Simulation summary

Hf₂ZrTiS₈, sheet by DFT-PBEsol -> electron affinity 5.52 eV
InScO₃(100) slab in C2/m, #12, thickness t = 17.2 Å by DFT-PBEsol -> electron affinity 4.12 eV
MoO2Br2, sheet by DFT-PBEsol -> electron affinity 5.48 eV
rocksalt magnesium oxide(110) slab, thickness t = 4.5 Å by HSE06@PBE -> electron affinity 2.85 eV; vs experiment: MgO (Fm-3m): electron affinity 0.85 eV
PbSnO₂ in P4/nmm, #129, sheet, 4-layer stack by rev-vdW-DF2 -> electron affinity 4.03 eV
GaAlO₃(0001) slab in R3̄, #148, thickness t = 8.9 Å by WC -> electron affinity 3.13 eV
HfSSe in P3m1, sheet, 5 layers by DFT (LDA) (remark: doubtful) -> electron affinity 5.29 eV
InGa₂N₃(100) slab in Cmc2₁, #36, thickness t = 14.9 Å by HSE06@PBE -> electron affinity 4.57 eV
cadmoselite (cadmium selenide), (101̄0)-oriented surface, thickness t = 11.2 Å by HSE06@PBE -> electron affinity 4.28 eV; vs experiment: CdSe (wurtzite, P63mc): electron affinity 4.95 eV (300 K)
Sc₂AlInN₄(010) slab in Cm, #8, thickness t = 7.8 Å by BLYP -> electron affinity 3.01 eV
zincblende indium phosphide(110) slab in F4̄3m, #216, thickness t = 8.3 Å by PW91 -> electron affinity 3.96 eV; vs experiment: electron affinity 4.38 eV (single crystal, (110) face, photoelectric threshold minus gap)
Al₃PAsSb(010) slab in Cm, #8, thickness t = 6.1 Å by HSE06@PBE -> electron affinity 4.90 eV
ZnGeCl₆, sheet by HSE03 -> electron affinity 4.93 eV
ScAlN₂(100) slab in C2/m, #12, thickness t = 19.7 Å by DFT-PBE -> electron affinity 3.02 eV
MoW₃P₄Br₄, sheet by PW91 (remark: doubtful) -> electron affinity 3.02 eV
MgCdI4, sheet by PBE+D4 -> electron affinity 4.07 eV
tin dioxide (SnO₂) in P3₂21, #154, (0001)-oriented surface, thickness t = 6.4 Å by DFT-PBE -> electron affinity 6.58 eV; vs experiment: SnO2 (P42/mnm): electron affinity 4.8 eV
MgCdSSe(112̄0) slab in P3m1, #156, thickness t = 16.7 Å by DFT-PBEsol -> electron affinity 4.22 eV
zincblende boron nitride(110) slab, thickness t = 6.4 Å by HSEsol -> electron affinity 3.90 eV; vs experiment: BN (cubic, F-43m): electron affinity -0.3 eV
wurtzite HgTe in P63mc, (10-10) surface, 15.9 Å film by DFT-PBE -> electron affinity 4.59 eV; vs experiment: HgTe (F-43m): electron affinity 5.5 eV
In3GaAlP5 in Imm2, (010) surface, 4.0 Å film by DFT-PBEsol -> electron affinity 3.80 eV
3R-molybdenum disulphide, sheet, 1-layer by SCAN -> electron affinity 4.31 eV; vs experiment: MoS2 (P63/mmc): electron affinity 4 eV
rutile titanium dioxide(001) slab, thickness t = 7.4 Å by DFT-PBE -> electron affinity 4.06 eV; vs experiment: TiO2 (rutile, P42/mnm): electron affinity 3.9 eV (approximate)
BiSbS₃ in Cm, #8, sheet, 1-layer by PBE+D4 (remark: doubtful) -> electron affinity 5.07 eV
SnSSe in P2₁/m, #11, sheet, 1-layer by HSE06+D3(BJ) -> electron affinity 5.02 eV
tungsten ditelluride (WTe₂), sheet by HSEsol -> electron affinity 3.37 eV
high-temperature tetragonal niobium oxyphosphate(100) slab, thickness t = 6.5 Å by DFT-PBEsol -> electron affinity 5.37 eV
WMoSe₃Te in P2/m, #10, sheet, 1-layer by HSE06@PBE (remark: doubtful) -> electron affinity 3.07 eV
CdHgZn3S5 in R3m, (11-20) surface, 7.8 Å film by rev-vdW-DF2 -> electron affinity 4.26 eV
SrCd₂P₂, (0001) film, thickness t ≈ 15 Å (ordered-cell indices), Zn substitution at the outermost Cd sites by HSE06@PBE -> electron affinity 4.22 eV
Sn₂Ge₂H, sheet, chlorine replacing the outermost hydrogen by r2SCAN+rVV10 -> electron affinity 6.18 eV
CdI2-type hafnium diselenide, sheet, 3-layer stack by PBE+D3(BJ) -> electron affinity 5.06 eV